Calculations on B_C in 4H-SiC (P63mc) (4H phase, carbon k position, net charge -1 on the defect) with HSE06 yield an on-site force constant of B (softest direction) of 27.4 eV/Å², an on-site force constant of B (intermediate direction) of 27.7 eV/Å² and an on-site force constant of B (stiffest direction) of 27.7 eV/Å². Calculations on the dissociative (e,2e) ionization of gas-phase Si(NCO) to NCO⁺ and neutral Si with r2SCAN-D4//ωB97X-D3(BJ) (remark: not checked against measurements) yield a thermochemical threshold energy at 0 K of 16.39 eV. Calculations on NH2N* → NH2* + N* on Mo(321) with harmonic transition-state theory on RPBE//rev-vdW-DF2 yield a log10 of the forward rate constant in s⁻¹ (200 °C) of 7.4, a log10 of the forward rate constant in s⁻¹ (300 °C) of 8.5, a log10 of the forward rate constant in s⁻¹ (400 °C) of 9.3 and a log10 of the backward rate constant in s⁻¹ (300 °C, per site at unit coverages) of -13.7. With r²SCAN, we obtain for InGaZnO4 (R3m) containing 3.1×10²¹ cm⁻³ of Ge_Ga defects (25% of Ga sites) (host crystal with unmixed Ga and Zn layers at its undoped r2SCAN lattice constants, regularly spaced neutral dopants, without spin-orbit effects) (remark: not checked against measurements; the Fermi level is uncertain) a Fermi level above the conduction band edge of 1.955 eV. Calculations on hafnium-doped In2O3 (Ia-3) containing 9.5×10²⁰ cm⁻³ of substitutional Hf_In (3.12% of that sublattice) (ordered neutral dopants, site CN = 6 (O neighbors), undoped-host lattice (r2SCAN), site sym. 2, w/o SOC) with HSE06 on r2SCAN geometries (remark: this method missed its lab check; another form is close in energy, and other methods may prefer it) yield a rise of the absorption edge (undoped host with as many electrons in rigid bands) of 1.213 eV, an optical effective mass (undoped host with as many electrons in rigid bands) of 0.375 m_e and a unscreened plasma energy (undoped host with as many electrons in rigid bands) of 1.87 eV. Calculations on H_i in RuO2 (P42/mnm) (P_H2 = 1 bar, solid solution only, compounds not considered) with r2SCAN+rVV10 on rescaled r2SCAN geometries (remark: not checked against measurements; run without spin, though r2SCAN would give the crystal moments; beyond the dilute limit, so only a formal value) yield a log10 of the solubility in H atoms per host atom (100 °C) of -1.6. With r²SCAN, we obtain for a hydroxyl's O at interstitial H (charge +1) in amorphous Ga-Zn-O with Ga:Zn = 1:5 (remark: such values missed their lab check; a learned potential made the glass; some sites include a lasting rearrangement of the glass) a size of the quadrupole coupling C_Q of ¹⁷O (mean over 8 sites) of 5.81 MHz, a size of the quadrupole coupling C_Q of ¹⁷O (lowest of 8 sites) of 4.32 MHz, a size of the quadrupole coupling C_Q of ¹⁷O (highest of 8 sites) of 6.68 MHz and a scatter (1σ) of the size of the quadrupole coupling C_Q of ¹⁷O (over 8 sites) of 0.98 MHz. With rev-vdW-DF2//r2SCAN+rVV10, we obtain for the reaction O-H* + Ru(EtCp)(dmpd) → O-Ru(EtCp)* + Hdmpd (Ru(EtCp)(dmpd) = (2,4-dimethylpentadienyl)(ethylcyclopentadienyl)ruthenium) on Cu2O(100) with 5.6 bridging OH per nm² (a model of copper's native oxide) (1.43 nm² cell) (remark: r2SCAN+rVV10 missed its lab check on barriers; the saddle may be that of another motion) a transition-state energy (relative to the separated reactants) of 0.34 eV. Calculations on As on O's site in monoclinic HfO2 (P21/c) (on the O site with 3 Hf neighbours at a mean 2.08 Å, net spin 0 μB at charge +7 and 1 μB at charge +6) with r²SCAN (remark: it has rearranged away from the named sites; one charge is never the lowest (negative U); an unsure charge correction; the carrier changes its orbital on the way; such barriers missed their lab check, and real ones can be far lower) yield a Marcus capture barrier (electron capture at charge +7) of 0.21 eV. Calculations on the reaction Ru(cod)(CO)* → Ru(CO)* + cod* on Ru(0001) (cod: 1,5-cyclooctadiene) with rev-vdW-DF2 (remark: this method missed its lab check; the barrier may be too low, as DFT didn't follow the whole path; DFT didn't follow the whole path) yield an activation barrier from the adsorbed reactant of 1.24 eV. With LC-ωPBE-D3(BJ)/SMD//B3LYP-D4, we obtain for the SiON wet-etch step in which HF and H3O⁺ jointly cleave the Si-O bond of the model cluster Si(NH2)3-OSiH3 in water (3 additional explicit water molecules, 1 M preassociated etchant, associative pathway) (remark: this method missed its lab check; the change with temperature is unreliable; probably overstates the barrier, as another protonated group would leave first) a log10 of the Eyring rate per bond in s⁻¹ (80 °C, 1 mol/L of preassociated etchant) of -2.5. Calculations on the gas-phase ion-pair formation e⁻ + CuCp(N2) → CuCp⁻ + N2⁺ + e⁻ with B2GP-PLYP-D3(BJ)//ωB97X-D3(BJ) (remark: not checked against measurements; a structure keeps a stray imaginary mode) yield a thermochemical threshold energy at 0 K of 15.99 eV.